Simulation summary

We ran DFT-r2SCAN on a pair of substitutional cobalt (replacing copper) and interstitial oxygen atoms in copper (Fm$\bar{3}$m) (108-site supercell, pair separation 1.91 Å, 4 common host neighbors, O coordinated by 5 Cu) (remark: not checked against measurements; a lower filling of the d orbitals may be missing) and found that its binding energy of the complex (positive if association is favoured) is 0.199 eV.
We ran PBEsol on rescaled r2SCAN geometries on the Ru-H pair (Ru on Mo's site and interstitial H) in Mo (Im-3m) (108-site supercell, 4.76 Å apart, sharing 1 host neighbour, H beside 4 Mo) (remark: not checked against measurements) and found that its binding energy of the complex (positive if association is favoured) is 0.018 eV.
When the defect pair of silicon and off-center fluorine, each replacing one ruthenium atom, in Ru (ruthenium) (P63/mmc) (96-site supercell, 3.23 Å apart, on lattice sites 2.65 Å apart, sharing no host neighbours, F beside 3 Ru) is calculated with PBEsol on rescaled r2SCAN geometries (remark: the same calculation in r2SCAN missed its lab check on indium's pairs in Cu and Ag; may include binding to the vacancy beside F; the interaction reaches far, so further shells and periodic images may matter), the binding energy of the complex (positive if association is favoured) is 0.342 eV.